formula, method, remark, result
BHBr* → BH* + Br* on Mo(321), harmonic transition-state theory on rev-vdW-DF2, this method missed its lab check on barriers, "log10(k1/s⁻¹), forward step, T = 200 °C 11.5; log10(k1/s⁻¹), forward step, T = 300 °C 11.6; log10(k1/s⁻¹), forward step, T = 400 °C 11.8; log10 of the reverse rate constant in s⁻¹ at 300 °C, per site at unit coverages -2.8"
HCOOH* → CHOH* + O* on Rh(111), harmonic transition-state theory on RPBE//rev-vdW-DF2, -, "log10(k1/s⁻¹), forward step, T = 200 °C -1.5; log10(k1/s⁻¹), forward step, T = 300 °C 0.9; log10(k1/s⁻¹), forward step, T = 400 °C 2.5; log10 of the reverse rate constant in s⁻¹ at 300 °C, per site at unit coverages 5.3; log10 of the reactive sticking coefficient at 300 °C -15.1"